RPBE+D4 gives Ti substituting for Al at the coincidence interface of Al3Sc(111) with two sheets of graphene (one solute atom per 0.87 nm², matched at 3:16 surface cells, rotated by 30°, graphene strained by 1.8% and 1.8%) (remark: not checked against measurements; an idealized interface, with no sites tried inside the graphene) an impurity segregation energy at the most favourable site with respect to a substitutional lattice site in bulk Al3Sc (negative = exothermic) of -0.01 eV.